Within RPBE//rev-vdW-DF2, rutile vanadium dioxide (P4_2/mnm, No. 136) (remark: not checked against measurements; has imaginary modes; open d shells are described poorly without a U) is found to have an enthalpy of formation at 298 K from solid V and O2 gas at 1 bar (harmonic approximation) of -2.151 eV per atom.

Within optB88-vdW//rev-vdW-DF2, Ir2Al9 (P2_1/c, No. 14) is found to have a ΔH_f(298 K), harmonic approximation of -0.553 eV per atom.

Within optB88-vdW//rev-vdW-DF2, ScZn12 (I4/mmm, No. 139) (remark: not checked against measurements) is found to have a ΔH_f(298 K), harmonic approximation of -0.127 eV per atom.

Within RPBE//rev-vdW-DF2, Zr5Al4 (P6_3/mcm, No. 193) is found to have a ΔH_f(298 K), harmonic approximation of -0.415 eV per atom.

Hf4Al3 (P6/mmm, No. 191) was studied in rev-vdW-DF2, where its ΔH_f(298 K), harmonic approximation equals -0.388 eV per atom.

O1-cobalt dioxide (P-3m1, No. 164) was studied in optB88-vdW//rev-vdW-DF2 (remark: not checked against measurements; has imaginary modes; open d shells are described poorly without a U), where its enthalpy of formation at 298 K from solid Co and O2 gas at 1 bar (harmonic approximation) equals -1.060 eV per atom.

Rh3Si4 (Pnma, No. 62) was studied in rev-vdW-DF2, where its ΔH_f(298 K), harmonic approximation equals -0.673 eV per atom.

Within rev-vdW-DF2, FeSi-type PdAl (remark: counts from a falsely ferromagnetic state of an element) is found to have a ΔH_f(298 K), harmonic approximation of -0.905 eV per atom.

Within RPBE//rev-vdW-DF2, MoBr2 (molybdenum(II) bromide) (Cmce, No. 64) (remark: not checked against measurements) is found to have an enthalpy of formation at 298 K from solid Mo and Br2 gas at 1 bar (harmonic approximation) of -0.658 eV per atom.

Within r²SCAN+rVV10//rev-vdW-DF2, β-titanium trichloride (remark: not checked against measurements; has imaginary modes; open d shells are described poorly without a U) is found to have an enthalpy of formation at 298 K from solid Ti and Cl2 gas at 1 bar (harmonic approximation) of -1.971 eV per atom.

Within r²SCAN+rVV10//rev-vdW-DF2, B20 cobalt monosilicide is found to have a ΔH_f(298 K), harmonic approximation of -0.511 eV per atom.

Within rev-vdW-DF2, ZrBr (R-3m) (remark: not checked against measurements; its phonons are doubtful) is found to have an enthalpy of formation at 298 K from solid Zr and Br2 gas at 1 bar (harmonic approximation) of -1.181 eV per atom.